Simulation summary

Within DFT-HSE06, the (100) surface of ZnLiRbO2 (#12) (14.3 Å thin film) is found to have a conduction band minimum below the vacuum level of 0.91 eV. Within HLE16, the (100) surface of UO3 (P212121) (7.8 Å film) is found to have a conduction band minimum below the vacuum level of 7.69 eV. Within DFT (LDA), the (100) surface of RbICl (#2) (9.1 Å thin film) is found to have a conduction band minimum below the vacuum level of 3.78 eV. The (11-20) surface of TlLuPo2 (#166) (13.2 Å thin film) was studied in DFT-r2SCAN, where its conduction band minimum below the vacuum level equals 3.23 eV.